When the reaction O-H* + SiH3Me → O-SiH2Me* + H2 (first ligand exchange) on α-cristobalite SiO₂(101) surface with 4.9 single silanol groups/nm² (cell area 1.63 nm²) is calculated with transition-state theory on r2SCAN+rVV10 (remark: this method missed its lab check on barriers), the base-10 logarithm of the forward reaction rate (s⁻¹ per vacant site) for the gaseous reactant at 1 Torr and 100 °C is -15.6, the base-10 logarithm of the forward reaction rate (s⁻¹ per vacant site) for the gaseous reactant at 1 Torr and 200 °C is -12.0, the base-10 logarithm of the forward reaction rate (s⁻¹ per vacant site) for the gaseous reactant at 1 Torr and 300 °C is -9.6, the base-10 logarithm of the forward reaction rate (s⁻¹ per vacant site) for the gaseous reactant at 1 Torr and 400 °C is -7.9, the log10 k for the surface reaction of the adsorbed reactant (k in s⁻¹, 100 °C) is -9.4 and the log10 k for the surface reaction of the adsorbed reactant (k in s⁻¹, 200 °C) is -5.1.

We ran transition-state theory on r2SCAN+rVV10 on the reaction Ge-H* + TiCl4 → Ge-Cl* + TiHCl3 (ligand's swap with surface hydrogen) on Ge(100)-(2×1)-H with singly H-terminated dimer atoms (1.28 nm² supercell) (remark: not checked against measurements; the products lie above the transition state) and found that its log₁₀ of the rate of crossing the barrier from the gas, per free site, in s⁻¹, at p = 1 Torr and T = 100 °C is -8.9, its log₁₀ of the rate of crossing the barrier from the gas, per free site, in s⁻¹, at p = 1 Torr and T = 200 °C is -6.7, its log₁₀ of the rate of crossing the barrier from the gas, per free site, in s⁻¹, at p = 1 Torr and T = 300 °C is -5.3, its log₁₀ of the rate of crossing the barrier from the gas, per free site, in s⁻¹, at p = 1 Torr and T = 400 °C is -4.3, its log10 k (s⁻¹) for barrier crossing from the adsorbed state, 100 °C is -2.8 and its log10 k (s⁻¹) for barrier crossing from the adsorbed state, 200 °C is 0.4.